DFT results

At the r2SCAN level, Mg₂Zn₃O₅ (space group Cm) (remark: doubtful) shows a hole mass (harmonic mean over directions) of 0.856 m_e.

At the PBEsol level, SiSn (space group R3m) (remark: doubtful: the gap is so narrow that the bands may be inverted) shows a hole mass (harmonic mean over directions) of 0.096 m_e.

According to PBE, WMo3S3Se5 (space group P3m1) has a hole mass (harmonic mean over directions) of 1.124 m_e.

At the PBE+D4 level, ZnSe (space group R3m) (+1% biaxial strain in the (0001) plane) shows a hole mass (harmonic mean over directions) of 0.245 m_e. As measured, unstrained ZnSe (zincblende, F-43m) has a hole mass of 0.6 m_e (300 K).

According to PBEsol, Zn₅S₂Se₂Te (space group I4̄m2) (remark: doubtful) has a hole mass (harmonic mean over directions) of 0.275 m_e.

At the r2SCAN level, Ga4InP4As (space group R3m) shows a hole mass (harmonic mean over directions) of 0.241 m_e.

According to rev-vdW-DF2, CdSnS₂ (space group P6̄m2) (remark: doubtful: the gap is so narrow that the bands may be inverted) has a hole mass (harmonic mean over directions) of 1.028 m_e.

According to r2SCAN, BaCaZr2O6 (space group I-42m) (remark: doubtful) has a hole mass (harmonic mean over directions) of 1.363 m_e.

According to r2SCAN+D3(BJ), Cd₂SnSiO₆ (space group R3) (remark: doubtful) has a hole mass (harmonic mean over directions) of 2.442 m_e.

At the r2SCAN level, Zn₃S₂Se (space group R3) shows a hole mass (harmonic mean over directions) of 0.425 m_e.

According to LDA, Ge₃Si₃N₈ (space group C2) (uniaxial strain ∥ [001]: +2.4%, transverse dimensions constant) (remark: doubtful) has a hole mass (harmonic mean over directions) of 1.323 m_e.

At the PBEsol level, Mg₂CdZnTe₄ (space group P1) shows a hole mass (harmonic mean over directions) of 0.292 m_e.

At the WC level, ZnTlGaO₄ (space group R3m) (remark: doubtful) shows a hole mass (harmonic mean over directions) of 1.911 m_e.

At the PBEsol level, CaPbHf₂O₆ (space group Amm2) shows a hole mass (harmonic mean over directions) of 0.610 m_e.

At the PBE level, cubic rubidium hexaiodostannate (+2.4% (001) biaxial strain, out-of-plane dimension fixed) (remark: doubtful: the gap is so narrow that the bands may be inverted) shows a hole mass (harmonic mean over directions) of 1.030 m_e.

At the vdW-DF-cx level, cubic tungsten trioxide (remark: doubtful) shows a hole mass (harmonic mean over directions) of 1.633 m_e.

At the PBE level, BaHgS₂ (space group R3̄m) shows a hole mass (harmonic mean over directions) of 0.836 m_e, an elastic constant C11 of 27.84 GPa, an elastic constant C12 of 19.05 GPa, an elastic constant C13 of 23.77 GPa and an elastic constant C33 of 70.07 GPa.

According to PBE, Li3Te4TaO12 (space group P1) (-2.25% biaxial strain in the (001) plane, other dimensions held) has a hole mass (harmonic mean over directions) of 2.646 m_e and a mean in-plane stress, positive in tension of -1.549 GPa.

According to LDA, Pb2ZrTiO6 (space group P4/mmm) (at 5 GPa) has a hole mass (harmonic mean over directions) of 0.405 m_e.

At the MS2 level, cubic BaTiO3 (space group Pm-3m) (+1.8% shear strain between [001] and [110]) (remark: doubtful) shows a hole mass (harmonic mean over directions) of 1.163 m_e.

According to r2SCAN, Pb₂SnTiS₆ (space group Amm2) (remark: doubtful) has a hole mass (harmonic mean over directions) of 1.469 m_e.

At the RPBE level, α-silicon nitride (space group P31c) ((101̄0) plane strained biaxially by +0.8%) shows a hole mass (harmonic mean over directions) of 1.473 m_e.

According to r2SCAN, TaNbO₅ (space group C2/m) (remark: doubtful) has a hole mass (harmonic mean over directions) of 2.071 m_e.

According to PBE+D3, MgCaO₂ (space group R3̄m) ((112̄0) plane strained biaxially by +2%) has a hole mass (harmonic mean over directions) of 0.924 m_e.